{"compound": "IrRu4W", "space_group": "Amm2, orthorhombic", "system": "ε_[100] = -3.6%, uniaxial", "method": "revTPSS", "average DOS within approximately ±0.2 eV of the Fermi level [states/eV per atom]": 0.792, "energy difference ΔE with respect to the unstrained lattice [meV atom⁻¹]": 33.37, "uniaxial stress σ (positive in tension) [GPa]": -21.59}
{"compound": "BiLi2NbO6", "space_group": "R-3, rhombohedral", "system": "(0001) plane strained biaxially by +1.5%", "method": "GGA-PBEsol", "electron effective mass [m_e]": 0.73}